Calculated properties

Compound  System  Theory  Sb-H distance at the transition state (a bond that the reaction forms) [Å]  Scissile Br–H bond length in the transition structure [Å]  ν_imag(TS) (lower bound) [cm^-1]
unpassivated GaSb(110) surface  etch step *SbH + HBr(g) → Br (on 1 Ga) + *SbH-H (HBr splitting its H-Br bond; once the site has reacted with 1 HBr), simulation box with 1.58 nm² in-plane area  r²SCAN+rVV10  1.98  1.80  399